Calculated properties

LaSn (Cmcm); r²SCAN; electrical resistivity due to phonon scattering at 300 K along the least resistive direction 31.81 μΩ·cm; ratio of the largest to the smallest principal resistivity 5.81; r2SCAN electron-phonon resistivity at 77 K in the Ziman approximation 12.37 μΩ·cm; phonon-limited temperature coefficient of resistivity α (r2SCAN, 300 K) 0.345 % per K; Drude relaxation time at 300 K (r2SCAN) 9.6 fs; Drude plasma frequency calculated with r2SCAN 2.89 eV
YGa (Cmcm); GGA-PBEsol; electrical resistivity due to phonon scattering at 300 K along the least resistive direction 36.65 μΩ·cm; ratio of the largest to the smallest principal resistivity 1.82; resistivity of a square wire of width 8 nm at 300 K 46.8 μΩ·cm